Calculated properties

non-crystalline In–Ga–Zn oxide with [In]:[Ga]:[Zn] = 2:1:3, O atom (neighbours Zn at 1.98 Å (which has 3 O), In at 2.09 Å (5 O), In at 2.18 Å (6 O), In at 2.18 Å (4 O); 2.59 Å from the defect) at an O vacancy holding one H (charge +1; as H on metal; the missing O was bonded to 2 In and 2 Zn; nearest metals Zn at 1.8 Å, In at 2.0 Å, In at 2.5 Å, Zn at 2.7 Å and In at 3.5 Å)
functional: r2SCAN meta-GGA
remark: not checked against measurements; a learned potential made the glass; without the cell's charged background, about 0.2 eV higher per unit of positive charge; with the core hole its sign may differ
initial-state ΔBE(O 1s) vs. the O mean in the defect-free film: 0.02 eV
O 1s binding energy shift without final-state effects, relative to the same atom in the absence of the defect: 0.39 eV

amorphous oxide of Ga and Zn in the atomic ratio 5:1, O atom (bonded to 3 Ga; 3.14 Å from the defect) at an O vacancy (charge +2; the missing O was bonded to 2 Ga and 1 Zn; nearest metals Ga at 2.1 Å, Ga at 2.5 Å, Zn at 2.6 Å, Ga at 2.9 Å and Ga at 3.3 Å)
functional: r2SCAN meta-GGA
remark: not checked against measurements; a learned potential made the glass; includes a lasting rearrangement of the glass; without the cell's charged background, about 0.2 eV higher per unit of positive charge; with the core hole its sign may differ
initial-state ΔBE(O 1s) vs. the O mean in the defect-free film: -0.39 eV
O 1s binding energy shift without final-state effects, relative to the same atom in the absence of the defect: -0.07 eV

amorphous oxide of In and Ga in the atomic ratio 1:2, O atom (bonded to 3 In; 3.10 Å from the defect) at an O vacancy (charge 0; the missing O was bonded to 3 Ga; nearest metals Ga at 1.4 Å, Ga at 1.6 Å, Ga at 2.3 Å, In at 3.2 Å and In at 3.7 Å)
functional: r2SCAN meta-GGA
remark: not checked against measurements; a learned potential made the glass; includes a lasting rearrangement of the glass; with the core hole its sign may differ
initial-state ΔBE(O 1s) vs. the O mean in the defect-free film: -0.19 eV
O 1s binding energy shift without final-state effects, relative to the same atom in the absence of the defect: 0.11 eV

amorphous Ga2O3, O atom (bonded to 3 Ga; 2.48 Å from the defect) at interstitial H (charge -1; as H on metal; nearest metals Ga at 1.5 Å, Ga at 2.5 Å, Ga at 2.8 Å, Ga at 3.0 Å and Ga at 3.2 Å)
functional: r2SCAN meta-GGA
remark: not checked against measurements; a learned potential made the glass; usually not the lowest form at this charge; includes a lasting rearrangement of the glass; without the cell's charged background, about 0.2 eV higher per unit of positive charge; with the core hole its sign may differ
initial-state ΔBE(O 1s) vs. the O mean in the defect-free film: 0.80 eV
O 1s binding energy shift without final-state effects, relative to the same atom in the absence of the defect: 0.34 eV